Computed values

Within PW6B95-D3(BJ)//ωB97X-D3(BJ), the homogeneous gas reaction in which MoI4 oxidatively adds N2H4 to afford Mo(NH2)2I4 (remark: the same calculation in ωB97M-V missed its lab check on activation energies; a lower saddle may exist) is found to have an enthalpy of the transition state at 298 K relative to the separated reactants for step 2 of 2 on the triplet pathway of 55.2 kJ mol⁻¹. the gas-phase protolysis Ru(C2H5)Cp(CO)2 + H2O2 → Ru(OOH)Cp(CO)2 + C2H6 was studied in ωB97M-V//ωB97X-D3(BJ) (remark: this method missed its lab check on activation energies), where its enthalpy of the singlet transition state for step 2 of 2 relative to the separated reactants at 298 K equals 60.6 kJ mol⁻¹.